Calculated properties

Ba(IO3)2 (C2/c); r2SCAN meta-GGA; density 4.81 g/cm³; energy above competing phases -142 meV/atom; cohesive energy 3.54 eV/atom; vs measured: density 5.23 g/cm³ (293 K)
BiPb₂Tl₄ (Immm, No. 71); r2SCAN meta-GGA; density 11.04 g/cm³; energy above competing phases 31 meV/atom; cohesive energy 2.32 eV/atom; states at Fermi level 0.49 per eV per atom
BaGaMgNaS₄ (I4̄, No. 82); r2SCAN meta-GGA; density 3.29 g/cm³; energy above competing phases 26 meV/atom; cohesive energy 4.02 eV/atom
CsN₆VW₂ (I4₁/a, No. 88); r2SCAN meta-GGA; density 5.24 g/cm³; energy above competing phases 52 meV/atom; cohesive energy 5.62 eV/atom